| compound | symmetry | system | theory | remark | result |
|---|---|---|---|---|---|
| Ru(0001), with a quarter layer of O in hcp hollows (2×2) | - | Cl atom (in Cl3Ti; bonded to Ti, and to Ru of the surface; one of 2 alike) of reacted TiCl4 (split into Cl3Ti (on O and Ru) and Cl (on Ru)), coverage 0.99 per nm² | r2SCAN+rVV10 | other products may be lower | bond length d(Cl-Ti) 2.47 Å; Cl–Ru bond length to the surface 2.44 Å; z − z(top heavy atom of the adsorbate-free surface) 1.2 Å |
| 4H-SiC | P6_3mc, no. 186 | magnesium-for-silicon substitution, 4H polytype, charge -1, spin 1/2, on the quasi-cubic site of Si, about Cs symmetry, nucleus: C with 4 Si at 1.87 to 1.90 Å, 5.92 Å from the atom with the most spin, mean of 2 alike | HSE06 hybrid DFT | - | carbon-13 contact hyperfine coupling 2.08 MHz; axial component b of the carbon-13 hyperfine tensor (A∥ = a + 2b) 2.63 MHz; atomic spin population (Voronoi partitioning) 0.021 electrons; p-projected spin magnetization within the atom's PAW sphere 0.014 electrons |